Compound, System, Functional, Remark, Quadrupole coupling C_Q of ⁶⁷Zn [MHz]
amorphous Ga-Zn oxide (Ga:Zn = 1:5), "Zn atom (bonded to 4 O; to 5 O without the defect; 2.85 Å from the defect) at an O vacancy (charge +2; the missing O was bonded to 4 Zn; nearest metals Zn at 2.0 Å, Zn at 2.2 Å, Zn at 2.6 Å, Zn at 2.9 Å and Zn at 3.3 Å)", HSE06 on r²SCAN geometries, such values missed their lab check; a learned potential made the glass, 12.1